Q: What does DD-RSH-CAM give for Au on Ti's site in rhombohedral BaTiO3 in R3m (remark: spin-orbit coupling matters here, and is left out; less sure for a partly filled d or f shell)?
A: The ε(+/-) − E$_v$ is 1.96 eV, the E$_c$ − ε(+/-) is 3.23 eV, the ε(-/2-) − E$_v$ is 2.50 eV, the E$_c$ − ε(-/2-) is 2.70 eV, the ε(2-/3-) − E$_v$ is 3.14 eV and the E$_c$ − ε(2-/3-) is 2.05 eV.

Task: estimate the r2SCAN ΔSCF on r2SCAN+rVV10 geometries result for a Si atom (in ClH2Si; bonded to 2 H and Cl, and to O of the surface) of reacted SiH2Cl2 (split into ClH3OSi (with OH from the slab, with no bond to the surface) and Cl (on Al)) on α-Al$_2$O$_3$ with a hydroxylated (0001) facet carrying terminal OH at 5.1 nm⁻² and bridged OH at 5.1 nm⁻² (coverage 0.73 per nm²) (remark: not checked against measurements; other products may be lower).
Answer: Si 2p3/2 core-electron binding energy shift (ΔCEBE) from Si attached to 2 H and 2 Cl in an isolated SiH$_2$Cl$_2$ molecule -1.40 eV, initial-state effect on the Si 2p3/2 XPS shift from Si bound to 2 H and 2 Cl in the free SiH$_2$Cl$_2$ molecule -0.65 eV and Si 2p3/2 binding energy shift due to final-state effects (reference: Si attached to 2 H and 2 Cl in an isolated SiH$_2$Cl$_2$ molecule) -0.75 eV

Q: What does HSE06 give for an O vacancy with 2 of its neighboring O swapped for 2 N, near the a-SiO$_2$/a-InGaZnO$_4$ interface (1.3 Å into the amorphous InGaZnO4 from interface 1) (remark: one site in one model; a lower structure may be missing; the defect moves or rebonds away from this site; an unsure charge correction; not checked against measurements)?
A: The E$_{pass}$ (N$_2$ and O$_2$ molecular references, < 0 if exothermic) at E$_F$ = E$_{midgap}$ of amorphous InGaZnO$_4$ is 7.22 eV.

Q: What does rev-vdW-DF2 give for sulfur interstitial in the subsurface region of Cu(100) (1.7 S atoms/nm², most stable site 2.15 to 4.3 Å deep) (remark: this method missed its lab check on pure metals)?
A: The energy change on absorbing S from H$_2$S(g) and releasing H$_2$(g) (negative if energetically favourable) is 2.30 eV and the energy with respect to surface-adsorbed S is 4.13 eV.

Task: estimate the ωB97M-V/SMD//B3LYP-D4 result for the aqueous cleavage of the Si-O bond of Si(CH3)(OH)2-OSiH3 (a cluster model of a low-k organosilicate) by water (4 further explicit waters, in pure water, associative path) (remark: this method missed its lab check).
Answer: electronic energy of the entrance-channel complex relative to the separated-reactant asymptote -48.7 kJ/mol, TS1 electronic energy relative to infinitely separated reactants (Si-O bond forming, 2 H transfers) 36.0 kJ/mol, ΔE$_{elec}$ of the intermediate (adduct) vs. separated reactants 27.0 kJ/mol, electronic energy of TS2 (Si-O bond cleavage and H transfer) relative to the separated reactants 39.2 kJ/mol and electronic energy change from the isolated reactants to the product complex -33.6 kJ/mol

Task: estimate the DD-PBE0 on HSE06 geometries result for Ni incorporated on the Si sublattice in sinoite (Si$_2$N$_2$O) (charge 0, spin 2, about C1 symmetry, nucleus: Si with 1 O at 1.61 Å and 3 N at 1.71 to 1.76 Å, 3.1 Å from the atom with the most spin) (remark: the isotropic part lacks core polarization).
Answer: isotropic hyperfine constant a(²⁹Si) 7.64 MHz and anisotropic ²⁹Si hyperfine constant b (A∥ = a + 2b) -0.27 MHz

Task: estimate the B2GP-PLYP-D3(BJ)//ωB97X-D3(BJ) result for the gas-phase dissociation Si(OMe)3(Me-amd) → Si(OMe)3 + Me-amd (Me-amd: N,N'-dimethylacetamidinato) (remark: not checked against measurements).
Answer: dissociation energy at 0 K 4.50 eV

Task: estimate the PBEsol ΔSCF on r2SCAN+rVV10 geometries result for a surface Ni atom (bonded to 2 H and 9 Ni; 0.1 Å above the adsorbate-free surface's top heavy atom) beside the adsorbed product of the step H2 → H* + H* (H2 dissociates at a bond to H) on pristine Ni(111) (coverage 1.20 per nm²) (remark: the product may have lower forms; about the mean of a spin-split line).
Answer: E$_B$(Ni 2p3/2) − E$_B$(substrate Ni 2p3/2) -0.05 eV

Task: estimate the r2SCAN+rVV10//rev-vdW-DF2 result for Ta(CH$_3$)$_3$Cl* → Ta(CH$_3$)$_2$Cl* + CH$_3$* on Al$_3$Ta(110) with Al termination and a C$_2$H$_5$ precoverage of 2.9 per nm² (1.4 nm² cell) (remark: the same calculation in rev-vdW-DF2 missed its lab check on clean surfaces' barriers; the saddle has no imaginary mode on a rigid slab).
Answer: barrier height from the adsorbed reactant to the transition state 1.04 eV and activation energy of the reverse reaction from the separately adsorbed products 0.99 eV

Task: estimate the r2SCAN+rVV10 result for the etch step (*Ge)GeF3 + *Ge-F → *Ge + *Ge + GeF4(g) (GeF4 leaving, with a neighbour's F; once the site has reacted with 2 F2) on Si$_{0.5}$Ge$_{0.5}$(100)-(2×1) with one F per dimer atom (1.22 nm² cell) (remark: not checked against measurements; one random arrangement of the alloy).
Answer: reaction energy with the products still adsorbed 1.12 eV

Q: What does HSE06 on r2SCAN geometries give for an ordered alloy with Al substituting for 1 of 8 In atoms in InP in F$\bar{4}$3m, #216 (neutral In7AlP8 cell of symmetry F-43m, in shear on (111) along [11-2], other stresses relaxed) (remark: on a coarse k-mesh that may miss the band edges)?
A: The bandgap between the highest occupied and lowest unoccupied states at the maximum of the r2SCAN stress–strain curve (zero if the guest species contributes free carriers) is 0.20 eV.

Task: estimate the r2SCAN+rVV10//rev-vdW-DF2 result for MoOF$_4$ on CO-precovered Mo(110) (10.7 CO/nm²) (1.12 nm² cell) (remark: a rough estimate, and no saddle; the path's top lies elsewhere).
Answer: E$_{pen}$ through the adlayer (relative to the gas phase) -0.16 eV

Q: What does BEEF-vdW on rev-vdW-DF2 geometries give for an ordered monolayer of the amine C8H19N (R-NH2 → RNH2*, R = octyl) on pristine Ta(110) (remark: not checked against measurements; a small difference, which magnifies errors)?
A: The differential reaction energy per molecule from 3.72 to 4.35 molecules/nm² (negative = favorable) is -1.7 eV and the differential reaction energy per molecule from 4.35 to 5.21 molecules/nm² (negative = favorable) is -0.2 eV.

Q: What does HSE06 give for Sc incorporated on the Zr sublattice in monoclinic ZrO$_2$ in P2$_1$/c, #14 (charge 0, spin 1/2, about C1 symmetry, nucleus: O with 2 Zr at 2.02 to 2.05 Å and 1 Sc at 2.15 Å, 2.74 Å from the atom with the most spin) (remark: a lower, rearranged state exists)?
A: The ¹⁷O principal hyperfine coupling constant (smallest in magnitude) is 1.02 MHz, the oxygen-17 hyperfine interaction tensor eigenvalue with the middle absolute value is 1.28 MHz, the largest-magnitude principal value of the ¹⁷O hyperfine tensor is -14.0 MHz and the A$_{iso}$^core(¹⁷O) is 4.11 MHz.

Q: What does HSE06 on r2SCAN geometries give for an In atom (bonded to 6 O at 2.09 to 2.27 Å) in amorphous indium-zinc oxide (1:3 In:Zn) (defect-free, quenched sample 5) (remark: such values missed their lab check, which had only other elements; a learned potential made the glass; the sign means little, as η is near 1)?
A: The nuclear quadrupole interaction constant C_Q(¹¹⁵In) is 171 MHz.

Q: What does LDA give for Pca2₁ ZrO$_2$:C (1.56% anion-site substitution, 1.56% of O sites vacant for charge compensation) (stress-free, Zr32CO62 cell, uniform polarization reversal with the polar and spacer layers swapping roles) (remark: not checked against measurements)?
A: The switching barrier E$_b$ is 28.5 meV per formula unit, the ΔE(reversed − initial), same dopant site occupancy is 17.3 meV per formula unit and the half the switched polarization along c is 50.3 μC cm⁻².